First-principles data

We ran LDA on NiAgCu2 (space group P2/m) and found that its average volume per atom is 12.0 A^3/atom. We ran TPSSh on H4NF (space group P63mc) (at 9 GPa) and found that its theoretical E_gap is 7.89 eV. We ran r²SCAN on CaAg4P2 (space group Cmmm) and found that its first-shell Ag bond distance (max.) is 2.927 Å. When ScGaN2 (space group C2/m) is calculated with LDA (remark: doubtful: it includes the strain energy of another functional's geometry), the ΔHf is -1.28 eV per atom.